Computed values

Crystal; Symmetry; Case; Theory; Remark; Result
TaMo3S5Se3; P3m1, trigonal; +3% biaxial strain in the (0001) plane, other dimensions held; r2SCAN+D3(BJ); doubtful; largest spin moment on one atom 0.461 μB
Hf3SSe4Te; P3m1, trigonal; -; PET-OMAD-S (machine-learned potential); doubtful: it includes the strain energy of another functional's geometry; energy of formation -1.28 eV per atom
ZrW2TiSi4; Pm, monoclinic; -; DFT (PBEsol); -; "lattice constant a 4.895 Å; lattice constant b 3.948 Å; lattice constant c 6.140 Å; density 8.666 g/cm³; mean distance to the nearest neighbour 2.513 Å; β of the conventional cell 91.09 °"
Cs2SrV4O12; P4/mmm; +3% uniaxial strain along [001], other dimensions held; AM05; -; hole mass (harmonic mean over directions) 3.111 m_e
IrPt3Si4; Pm; -; r2SCAN meta-GGA; -; "shortest distance from Ir to its first shell of neighbours 2.401 Å; longest distance from Ir to its first shell of neighbours 2.951 Å"
Fe3Co2Pd7; P-4m2; -; RPBE; -; net moment 1.28 μB per atom
B8 AlAs; -; -; rSCAN; -; "density of states within about 0.2 eV of the Fermi level 0.149 states/eV per atom; energy relative to the zinc blende structure 322.0 meV/atom"
Co2AgCu3; Pm; -; RPBE; -; net moment 0.56 μB per atom
TiV2NbO8; Cmmm, orthorhombic; -1.2% biaxial strain in the (100) plane; r2SCAN meta-GGA; -; "longest distance from Ti to its first shell of neighbours 1.957 Å; strain normal to the (100) plane 0.398 %"
Sr2HfSnO6; Fm-3m, cubic; -; SevenNet-0 (machine-learned potential); -; volume 14.0 Å³ per atom
Hf2ZrTiO8; C222, orthorhombic; +1.5% biaxial strain in the (001) plane; PET-MAD-S 1.6+D3(BJ) (machine-learned potential); -; volume 13.5 Å³ per atom
CSiO4; Cmmm, orthorhombic; -; DFT (PBEsol); -; "density 3.879 g/cm³; mean distance to the nearest neighbour 1.630 Å; lattice constant a 5.959 Å; lattice constant c 2.425 Å; mean distance from the C site to its 6 nearest neighbours 1.698 Å"